{"compound": "ordered CeSn0.5Si0.5O4", "space_group": "I-4m2, No. 119", "system": "neutral interstitial Cu atom, 36-atom supercell", "method": "PBE", "total magnetization of the cell [μ_B]": 1, "largest local spin magnetic moment μ_spin [μ_B]": 0.281}
{"compound": "Br1 Cl5 Na6", "space_group": "P2/m, No. 10", "system": "Pb dopant on a Na site (site 1 of 4), 1/12 substitution", "method": "RPBE+D3", "total magnetization of the cell [μ_B]": 1, "largest local spin magnetic moment μ_spin [μ_B]": 0.214}
{"compound": "Ca1 Cs1 H3", "space_group": "R-3m, No. 166", "system": "neutral Ca monovacancy, (111) biaxial strain ε = -1% (indexed on the ordered crystal's axes), 45 atoms per cell", "method": "LDA", "total magnetization of the cell [μ_B]": 2, "largest local spin magnetic moment μ_spin [μ_B]": 0.182}
{"compound": "Al4 As3 B2 Sb3", "space_group": "P3m1, No. 156", "system": "neutral As monovacancy (next to 1 Al and 3 B), 36-atom supercell", "method": "PBE", "remark": "doubtful: the moment doesn't fit the electron count, so bands are partly filled on this k-mesh", "total magnetization of the cell [μ_B]": 0.524, "largest local spin magnetic moment μ_spin [μ_B]": 0.131}
{"compound": "Cd2SeTe", "space_group": "Pmn21", "system": "Bi substituting for Te, 12.5% Bi", "method": "LDA", "remark": "doubtful", "total magnetization of the cell [μ_B]": 0.000, "largest local spin magnetic moment μ_spin [μ_B]": 0.000}
{"compound": "S2 Sn1", "space_group": "I41/amd, No. 141", "system": "Al dopant on a Sn site, 1/8 substitution", "method": "PW91", "total magnetization of the cell [μ_B]": 0.932, "largest local spin magnetic moment μ_spin [μ_B]": 0.099}
{"compound": "Ba3SrS4", "space_group": "Pm-3m", "system": "neutral Sr interstitial, 32-atom cell", "method": "WC", "remark": "doubtful: the moment doesn't fit the electron count, so bands are partly filled on this k-mesh", "total magnetization of the cell [μ_B]": 1.216, "largest local spin magnetic moment μ_spin [μ_B]": 0.222}
{"compound": "Mg7 S6 Se1", "space_group": "Imm2, No. 44", "system": "Sb dopant on a S site (site 2 of 3), x_Sb = 8.33%", "method": "r2SCAN+rVV10", "total magnetization of the cell [μ_B]": 1, "largest local spin magnetic moment μ_spin [μ_B]": 0.292}
{"compound": "ordered SnS1.25Se0.75", "space_group": "R3m, No. 160", "system": "Al dopant on a Sn site (next to 3 S and 3 Se), 1/8 substitution", "method": "PBEsol", "total magnetization of the cell [μ_B]": 0.999, "largest local spin magnetic moment μ_spin [μ_B]": 0.144}
{"compound": "Ba2 O6 Sn1 Ti1", "space_group": "Amm2, No. 38", "system": "neutral Ba monovacancy, 30-atom supercell", "method": "HSE06", "remark": "doubtful", "total magnetization of the cell [μ_B]": 1.998}
{"compound": "As2 O6 Sr1", "space_group": "P-31m, No. 162", "system": "Ge dopant on an As site, 1/6 substitution", "method": "PBEsol", "total magnetization of the cell [μ_B]": 0.999, "largest local spin magnetic moment μ_spin [μ_B]": 0.074}
{"compound": "ordered Sc0.5Al0.5N", "space_group": "P3m1, No. 156", "system": "C dopant on a N site (site 2 of 6), 1/18 substitution", "method": "LDA", "total magnetization of the cell [μ_B]": 1, "largest local spin magnetic moment μ_spin [μ_B]": 0.638}